[r²SCAN+rVV10] Ca6As2Se3 (space group C2/m): crystallographic density Dx = 3.25 g/cm³, signed distance to the hull of all other phases (positive above) = 102 meV atom⁻¹, E_coh per atom = 4.30 eV atom⁻¹
[r2SCAN] Si16BC14N (space group P1): crystallographic density Dx = 3.20 g/cm³, signed distance to the hull of all other phases (positive above) = 50 meV atom⁻¹, E_coh per atom = 6.31 eV atom⁻¹
[r²SCAN+rVV10] Sb2OS2 (space group Pnma): crystallographic density Dx = 4.80 g/cm³, signed distance to the hull of all other phases (positive above) = 18 meV atom⁻¹, E_coh per atom = 3.60 eV atom⁻¹ [measured: Sb2OS2 (kermesite, P-1): density 4.6 g/cm³ (specific gravity of natural mineral)]
[r2SCAN] Y2Cu3Zn12Si2 (space group R-3m): net spin moment = 0.00 μB/atom
[r2SCAN] ScRu2Sb (space group Fm-3m): formation energy from the elements = -0.66 eV atom⁻¹
[HSE06] Bi7Te10I (space group P3m1): theoretical minimum direct energy gap = 0.88 eV
[Boltzmann equation in PET-MAD, on a structure that the potential relaxed and DFT didn't] NaOs4Sb9Te3 (space group R3), temperature: 300: directionally averaged lattice contribution to the thermal conductivity at 300 K (MLFF + BTE) = 4.75 W/(m·K), lattice thermal conductivity along the most conductive direction at 300 K from the Boltzmann transport equation with a machine-learned potential = 5.08 W/(m·K), MLIP-BTE phonon thermal conductivity at 300 K, minimised over all directions = 4.58 W/(m·K), highest-to-lowest directional ratio of lattice thermal conductivity κl at 300 K obtained by solving the BTE with a machine learning potential (MLP) = 1.11, orientation-averaged phonon thermal conductivity at 300 K excluding phonon-isotope scattering (BTE with MLIP force constants) = 4.77 W/(m·K), avg. phonon linewidth/frequency (300 K, BTE, ML potential) = 0.72 %
[r²SCAN+rVV10] VW7 (space group Im-3m): net spin moment = 0.00 μB/atom
[r2SCAN] LiPr4Ga12 (space group Im-3m): shear modulus of elasticity = 36 GPa, tensile modulus = 90 GPa
[Boltzmann equation in PET-OMat, on a structure that the potential relaxed and DFT didn't] Rb2VF4 (space group I4/mmm), temperature: 300: ratio of coherences' conductivity κC to total lattice thermal conductivity at 300 K (Boltzmann equation, machine-learned force field) = 12.00 %, fractional four-phonon scattering rate Γ4/Γ_tot of heat-carrying phonons at 300 K from the Boltzmann transport equation (BTE) using an ML interatomic potential = 17.0 %, MFP below which phonons contribute 50% of κ_lat at 300 K (ML potential, BTE) = 4.7 nm, BTE-calculated a-axis lattice thermal conductivity κL at T = 300 K using a machine learning potential (MLP) = 1.98 W/(m·K), κ_lat along the b axis at 300 K from the phonon Boltzmann equation with a machine-learned potential = 1.98 W/(m·K), phonon thermal conductivity along the c axis at 300 K from the BTE with an ML potential = 1.06 W/(m·K)
[a calculation of effective masses (r²SCAN on HSE06's structure, without spin-orbit coupling)] Zr3SnO8 (space group Pc): DOS effective mass of electrons mde = 1.11 m_0, hole density-of-states effective mass = 3.56 m_0, average effective mass of holes = 3.06 m_0, smallest vertical gap to the next band up among states near the conduction band edge = 0.14 eV, smallest principal value of the conduction-band effective mass tensor = 0.85 m_0, m*e along the heaviest axis = 2.28 m_0
[r²SCAN+rVV10] (110) MgAl2SiAs4 surface (space group I-4) (remark: may be polar): specific surface energy = 0.93 J m⁻²
[r²SCANh] ScSbS3 (space group Pnma): mean atomic volume = 23.7 A^3/atom
[r2SCAN] PbWO4-III (space group P21/c): formation energy from the elements = -2.06 eV atom⁻¹ [measured: PbWO4 (stolzite, I41/a): formation enthalpy -268.1 kcal/mol]
[r²SCAN+rVV10] monoclinic NbTe2 (space group C2/m): ħω_p,a = 1.19 eV, plasma frequency for light polarized along b = 3.02 eV, ħω_p,c = 1.51 eV, largest principal plasma frequency = 3.02 eV
[r²SCAN+U] RaUO4 (space group Pbcm), temperature: 600: lattice thermal conductivity along the c axis at 600 K (BTE, r2SCAN+U) = 1.87 W/(m·K)
[r2SCAN] Li2MgHgP2 (space group I-42d): compression modulus = 58 GPa
[PBEsol] ScOs4B4 (space group I4_1/acd): compression modulus = 298 GPa
[r2SCAN] Zr4Ni4GaGe2As (space group R3m): formation energy from the elements = -0.82 eV atom⁻¹
[r2SCAN] (11-20) Zn3NiTi2O9 surface (space group P3c1), no spin: valence band maximum below the vacuum level = 6.86 eV
[Boltzmann equation in the hybrid HSE06, with Ca's mass set to 209] CaCuPt2O6 (space group Cmmm), temperature: 300, mass of: Ca, mass: 209.0 (remark: without scattering by spins): average κL at 300 K (HSE06 BTE, one element's mass modified) = 36.05 W/(m·K), largest eigenvalue of the κl tensor at 300 K (Peierls–Boltzmann equation, HSE06, mass of one species rescaled) = 55.91 W/(m·K), smallest eigenvalue of κ_lat (HSE06, phonon BTE, T = 300 K, one element's mass altered) = 23.63 W/(m·K), ratio of maximum to minimum directional lattice thermal conductivity at 300 K from the Boltzmann transport equation with HSE06 and a modified atomic mass for one element = 2.37, average isotopically pure lattice thermal conductivity at 300 K (BTE, HSE06, atomic mass of one element changed) = 37.59 W/(m·K), lattice thermal conductivity along the a axis at 300 K from the Boltzmann transport equation using HSE06, with the mass of one element altered = 28.59 W/(m·K)
[r2SCAN] PdPtS2 (space group P4_2/m): net spin moment = 0.00 μB/atom
[HSE06] ScCuZnAsP (space group P3m1): theoretical VBM–CBM gap = 0.27 eV
[r²SCAN+rVV10, for the best-conducting or the mean polarisation] K6InP2 (space group I4/mcm) (remark: above a zero of ε1 at 1.14 eV that is too damped to count): first plasmon energy Ep (best-conducting or mean polarisation) = 6.35 eV
[r2SCAN] Nb3MoN4 (space group P-6m2): net spin moment = 0.00 μB/atom
[r²SCANh] Bi2Ti2O7 (space group P3_1): formation energy from the elements = -2.41 eV atom⁻¹
[r2SCAN] Ni2InO4 (space group Fd-3m): net spin moment = 0.43 μB/atom
[r²SCAN, harmonic] Ba12Hf6Zr5TiO36 (space group Pmmm): lowest zone-centre optical mode frequency calculated with r2SCAN (negative if imaginary) = 64 cm-1, r2SCAN maximum zone-center phonon frequency without the nonanalytic correction = 811 cm-1, min. cell-doubling phonon freq. (r2SCAN, imaginary as negative) = 43 cm-1, r²SCAN minimum phonon frequency (negative if imaginary, otherwise set to 0) = 0 cm-1, highest phonon frequency calculated with r2SCAN = 814 cm-1, r²SCAN mean phonon frequency = 282 cm-1
[AMSET without the carriers' screening of phonons (r²SCAN's bands fitted to HSE06's, with spin-orbit coupling)] BaGe2P2 (space group P42mc), temperature: 300, bands: hse06, carriers: holes, doping: 19: thermoelectric power from AMSET for 10¹⁹ holes/cm³ at 300 K = 170 μV K⁻¹, p-type PF_max (AMSET, 300 K) = 3.7 μW/(cm K²), (S²σ)_max for hole doping along the highest-PF axis (AMSET, T = 300 K) = 3.8 μW/(cm K²), AMSET p-type PF_best/PF_worst at 300 K and the optimal doping for the best axis = 1.0, p-type zT_max at 300 K for an assumed κ_lat = 0.10
[HSE06] CsLiGa2S2Cl4 (space group C2/c): mean atomic volume = 32.3 A^3/atom
[r2SCAN] KMgP7 (space group P3_1): theoretical VBM–CBM gap = 2.89 eV
[HSEsol] SrTa2Si4O14 (space group Pc): mean atomic volume = 14.0 A^3/atom